First-principles data

Compound & System & Functional & Remark & Result \\
\hline
(0001) face of beta-Si3N4 carrying 6.0 NH2 sites and 6.0 NH sites per nm² & band of the symmetric N-H stretch of weakly hydrogen-bonded NH2 bonded to Si (6 modes per cell) at the reacting site before the step N-H* + HfBr4 → N-HfBr3* + HBr, simulation cell of 1.5 nm² & r2SCAN+rVV10 & such values missed their lab check in r2SCAN+rVV10; rough for a hydrogen-bonded group & anharmonic wavenumber (Morse estimate) 3340 cm-1 \\
gaseous NiF3 & name: nickel trifluoride & G0W0@ωB97X-D3(BJ)//ωB97X-D3(BJ) & not checked against measurements & binding energy of occupied level 13 (counted from the highest, with levels of like energy grouped) 19.7 eV; binding energy of occupied level 14 (counted from the highest, with levels of like energy grouped) 36.3 eV; binding energy of occupied level 15 (counted from the highest, with levels of like energy grouped) 36.9 eV \\
amorphous ternary oxide containing indium and gallium in a mole ratio of 1 to 1 & O atom (bonded to 3 Ga; 3.94 Å from the defect) at an O vacancy (charge +2; the missing O was bonded to 1 In and 2 Ga; nearest metals Ga at 2.1 Å, In at 2.3 Å, Ga at 2.4 Å, Ga at 3.0 Å and In at 3.5 Å) & LAK on r2SCAN geometries & such values missed their lab check; a learned potential made the glass & quadrupole coupling C_Q of ¹⁷O 4.30 MHz \\
α-cristobalite SiO2(101) with 4.9 single silanols per nm² & band of the antisymmetric C-H stretch of CH3 bonded to Si (6 modes per cell) at the reacting site before the step O-SiMe3* + MgCp2 → O-Mg(C5H5)* + Si(C5H5)Me3 (earlier: SiMe3(NMe2) binds at O-H and loses NMe2 as HNMe2), 1.6 nm² cell & PBEsol & such values missed their lab check in r2SCAN+rVV10 & harmonic wavenumber (intensity-weighted mean) 3036 cm-1 \\
bare (110) face of GaAs & N atom (in H3N2; bonded to H and N, and to Ga of the surface) of the adsorbed product of the step N2H4 → NHNH2* + H* (N2H4 dissociates at a bond to H), surface coverage 0.74 nm⁻² & r2SCAN on r2SCAN+rVV10 geometries & the product may have lower forms & Bader charge of N (ground state) -0.89 e; Bader charge of N (with the core hole, counting its charge) -0.85 e; adsorbate's gain of Bader electrons with the core hole (which overstates the charge transfer) 0.43 \\
a (110) superlattice of perovskite SrTiO3 and SrHfO3 & 1 and 3 cation planes in turn, stress-free, space group P21, pseudocubic axes a ≤ b & PBEsol & not checked against measurements & lattice constant a 4.024 Å; lattice constant b 4.024 Å; lattice constant c 4.056 Å; volume per formula unit 65.67 Å³; mean bond angle at the anions that join octahedra 158.8 degrees; largest deviation of a cell angle from 90° 0.2 degrees \\
VOCl3 + HCOOH → VO(HCOO)Cl2 + HCl protolysis transition state in the gas phase & singlet reaction channel & ωB97X-D3(BJ) & - & H-Cl distance (forming bond) 1.36 Å; H-Cl Mayer bond order (forming bond) 0.79 \\
elementary step C2H5* + * → C2H4* + H* on Ni2Al3(10-11) with Al termination & - & rev-vdW-DF2 & this method missed its lab check & activation barrier from the adsorbed reactant 1.25 eV \\